Calculated properties

Crystal & Symmetry & Theory & Remark & Enthalpy of formation [eV per atom] \\
\hline
Ir$_{5}$Al$_{3}$ & No. 65 & DFT-r2SCAN & - & -0.64 \\
TaSn3S5Te3 & Pm & SOGGA & doubtful: it includes the strain energy of another functional's geometry & -0.40 \\
Zr$_{2}$GeC & No. 166 & DFT-HSE06 & doubtful: it includes the strain energy of another functional's geometry & -0.88 \\
HfTiNbGe & No. 99 & RPA@r2SCAN & - & -0.35 \\